Q: What does revPBE give for beta-Si3N4 (initialized in the P63 phase) (remark: doubtful: it includes the strain energy of another functional's geometry)?
A: The energy relative to the P63/m structure is 0.01 meV/atom.